Simulation summary

DD-PBE0 on HSE06 geometries run on silicon-I, (Au_Si + N_Si) complex, charge -1, spin 1/2, about Cs symmetry, nucleus: Si with 3 Si at 2.31 to 2.34 Å and 1 Au at 2.36 Å, 2.36 Å from the atom with the most spin finished: Voronoi spin population of the atom = 0.013 electrons